Calculated properties

[PET-OMat-S (machine-learned potential)] tetragonal Ti-Ta-Mo compound TiTa2Mo in P4/mmm, #123: θD from the mean sound velocity = 233.3 K
[r2SCAN+rVV10] BiAs2ScSe2Te4 in Pm: electron effective mass m* = 0.30 m₀
[optPBE-vdW] monoclinic C4Cl6Ge2O4Ru in P21/c, #14, at 1 GPa (remark: doubtful): electron effective mass m* = 4.64 m₀
[rVV10] C22H25Br2NO2S2Pb in P-1: mean atomic volume = 12 Å^3/atom